Calculated properties

Task: estimate the PBEsol on HSE06 geometries result for an In monovacancy adjacent to W at the In position in indium gallium zinc oxide InGaZnO4 (P2/m, monoclinic) (Ga and Zn ordered in rows, charge +1, spin 1/2, on the In site with 6 O at a mean 2.19 Å and the In site with 6 O at a mean 2.19 Å, about C1 symmetry, nucleus: Ga with 5 O at 1.87 to 2.16 Å, 4.78 Å from the atom with the most spin) (remark: the isotropic part lacks core polarization).
Answer: Fermi contact term for ⁶⁹Ga -11.1 MHz and dipolar hyperfine coupling T(⁶⁹Ga) (A∥ = A_iso + 2T) 0.44 MHz

Task: estimate the PBEsol on HSE06 geometries result for Ni on Ga's site in wurtzite GaN (P63mc) (charge 0, spin 3/2, about C3v symmetry, nucleus: Ga with 4 N at 1.95 Å, 5.51 Å from the atom with the most spin, mean of 3 alike) (remark: the isotropic part lacks core polarization).
Answer: Fermi contact term for ⁶⁹Ga -1.34 MHz and dipolar hyperfine coupling T(⁶⁹Ga) (A∥ = A_iso + 2T) 0.12 MHz